Computed values

Formula  Symmetry  Functional  Result
Mg4Sc5Rh  No. 123  PET-OMAD-S (machine-learned potential)  arithmetic mean of the Voigt and Reuss shear moduli 25.89 GPa; modulus of elasticity (Hill average) 67.09 GPa; C11 86.45 GPa; C12 43.22 GPa; C13 48.65 GPa; C33 54.59 GPa
IrIn2  Fm-3m  PET-OMat-S (machine-learned potential)  arithmetic mean of the Voigt and Reuss shear moduli 18.73 GPa; modulus of elasticity (Hill average) 52.92 GPa; C11 126.4 GPa; C12 88.62 GPa; C44 18.61 GPa; Poisson's ratio (Hill) 0.413